Simulation summary

When NiBeO2 [#156] is calculated with DFT-PBEsol, the density of states within about 0.2 eV of the Fermi level is 0.223 states/eV per atom, the mean Fermi velocity is 1.162 10⁵ m/s, the spin polarisation near the Fermi level is -84.04 % and the largest spin moment on one atom is 1.506 μB.
When Ag2NiSn [F-43m] is calculated with optB88-vdW, the density of states within about 0.2 eV of the Fermi level is 0.422 states/eV per atom and the mean Fermi velocity is 7.859 10⁵ m/s.
We ran WC on CdRh2Ge3 [#42] and found that its density of states within about 0.2 eV of the Fermi level is 0.458 states/eV per atom.
When InPdLu [#189] ((0001) biaxial strain, ε = +2%) is calculated with DFT-PBE, the density of states within about 0.2 eV of the Fermi level is 0.644 states/eV per atom.
We ran DFT (r2SCAN) on NdFeAgSi3 [P-6m2] (remark: doubtful: the average over energy may be far from the value at the Fermi level itself, and can even change the other way) and found that its density of states within about 0.2 eV of the Fermi level is 1.092 states/eV per atom.
When TiGe [#129] is calculated with revPBE, the density of states within about 0.2 eV of the Fermi level is 0.651 states/eV per atom.
When L12 Pt3Ti [#221] is calculated with rSCAN (remark: doubtful), the density of states within about 0.2 eV of the Fermi level is 0.317 states/eV per atom and the mean Fermi velocity is 2.867 10⁵ m/s.
When InAu3 [#221] is calculated with DFT (LDA), the density of states within about 0.2 eV of the Fermi level is 0.310 states/eV per atom and the mean Fermi velocity is 11.66 10⁵ m/s.
We ran vdW-DF-cx on AlCu2Ni [#166] (+2.25% strain along [0001], no Poisson relaxation) and found that its density of states within about 0.2 eV of the Fermi level is 0.619 states/eV per atom, its mean Fermi velocity is 4.421 10⁵ m/s, its energy relative to the unstrained cell is 4.996 meV/atom and its uniaxial stress, positive in tension is 5.612 GPa.
We ran DFT-PBEsol on Ni4GeSi3 [#146] ((0001) biaxial strain, ε = -1%) and found that its density of states within about 0.2 eV of the Fermi level is 0.342 states/eV per atom, its energy relative to the unstrained cell is 1.938 meV/atom and its mean in-plane stress, positive in tension is -2.710 GPa.
We ran DFT (LDA) on GaSbP6 [R3m] (-2% biaxial strain in the (0001) plane) and found that its density of states within about 0.2 eV of the Fermi level is 0.218 states/eV per atom.
When Heusler LiAg2In [Fm-3m] (-1% uniaxial strain along [111]) is calculated with DFT-PBE, the density of states within about 0.2 eV of the Fermi level is 0.288 states/eV per atom, the mean Fermi velocity is 12.15 10⁵ m/s, the energy relative to the unstrained cell is 0.606 meV/atom and the uniaxial stress, positive in tension is -1.135 GPa.
We ran DFT-PBE on GaAgOSe [#160] and found that its density of states within about 0.2 eV of the Fermi level is 0.231 states/eV per atom.
We ran LAK on MoP [P-6m2] (+2% biaxial strain in the (0001) plane) and found that its density of states within about 0.2 eV of the Fermi level is 0.415 states/eV per atom and its mean Fermi velocity is 5.802 10⁵ m/s.
We ran DFT-PBE on an isolated sheet of WTaS2Se2 and found that its density of states within about 0.2 eV of the Fermi level is 0.487 states/eV per atom.
When AsTe [#225] (ε_biax = +1% in the (001) plane, all other strains zero) is calculated with DFT (LDA), the density of states within about 0.2 eV of the Fermi level is 0.523 states/eV per atom, the mean Fermi velocity is 15.04 10⁵ m/s, the energy relative to the unstrained cell is 2.618 meV/atom and the mean in-plane stress, positive in tension is 1.809 GPa.